First-principles data

| formula | case | functional | remark | product-state energy with the free molecule plus empty glass as the zero of energy (negative = more stable) [eV] |
|---|---|---|---|---|
| AlN in the amorphous state | reaction Al-N + NH3 → Al-NH2 + H-N of one molecule with one Al-N bond, at one 2.06 Å bond picked as typical, with the attacked Al bonded to 4 N, and the leaving N to 5 Al at angles of 90°, 96°, 110° and 154° to the bond | PBE0-D3(BJ) on r²SCAN+rVV10 geometries | the same calculation in r2SCAN+rVV10 missed its lab check on reaction energies; a learned potential made the glass; other bonds change too; the search is unsure in glasses with a metal; the molecule falls apart with no barrier; includes a lasting rearrangement of the glass | 2.63 |